Simulation summary

With DFT-r2SCAN, we obtain for CsAs3O8 (space group C2/c) an ε$_{∞}$ (r2SCAN) of 3.04.
Calculations on BaAu2O4 (space group I41/a) with DFT-r2SCAN yield an ε$_{∞}$ (r2SCAN) of 5.84.
Calculations on Al2GeTe (space group I-42d) with DFT-r2SCAN yield an ε$_{∞}$ (r2SCAN) of 9.94.
With DFT-r2SCAN, we obtain for Ca$_{4}$ZnO$_{5}$ (space group R$\bar{3}$m, #166) an ε$_{∞}$ (r2SCAN) of 3.77.
Calculations on CuGaSnSe4 (space group I-4) with DFT-r2SCAN yield an ε$_{∞}$ (r2SCAN) of 9.01.
Calculations on ZnAlAsSe (space group R3m, #160) with DFT-r2SCAN yield an ε$_{∞}$ (r2SCAN) of 7.33.
Calculations on Ba$_{3}$Mo$_{2}$O$_{9}$ (space group R$\bar{3}$c, #167) with DFT-r2SCAN yield an ε$_{∞}$ (r2SCAN) of 4.05.
With DFT-r2SCAN, we obtain for Mg$_{2}$Al$_{2}$Se$_{5}$ (space group P$\bar{3}$m1, #164) an ε$_{∞}$ (r2SCAN) of 5.38.